compound, symmetry, case, theory, remark, result
KYHf2O6, Fm-3m, -, DFT (PBE), -, lowest optical-branch frequency at the BZ center (negative for an imaginary mode) -289.4 cm⁻¹
Ca₂N₂W, "C2/m, #12", +3% equibiaxial strain in (100), DFT (PBE), -, longest center-to-vertex distance in the Ca coordination polyhedron 2.751 Å; lattice strain Δd/d_0 of the (100) planes -0.967 %
Br₂Mn, "C2/m, #12", +3% [010]/[001] shear strain, DFT (PBE), doubtful: it includes the strain energy of another functional's geometry, E(ε) − E(0) 0.503 meV per atom
Ba₂Cl₅Hf₂Si, "Immm, #71", -, DFT (PBE), doubtful: it includes the strain energy of another functional's geometry, formation energy from the elements -1.53 eV per atom
Sc5AlN6, P-3m1, -, WC, doubtful: it includes the strain energy of another functional's geometry, formation energy from the elements -1.95 eV per atom
O₄TiV, "Pmn2₁, #31", -, DFT (PBE), -, D_calc 3.931 g cm⁻³; mean NN distance 1.866 Å; unit-cell parameter a 3.843 Å; unit-cell parameter b 3.703 Å; c 9.665 Å; shortest V–X distance (X any atom) 1.760 Å
CoNi3Si4, R3, -1% uniaxial strain along [0001], DFT-LDA, -, density of states within about 0.2 eV of the Fermi energy 0.260 states/eV per atom; E(ε) − E(0) 0.752 meV per atom; uniaxial stress σ (positive in tension) -2.430 GPa
CdPbSSe, "R3m, #160", at 4 GPa, vdW-DF-C09, without LO-TO splitting, top zone-centre optical mode 227 cm⁻¹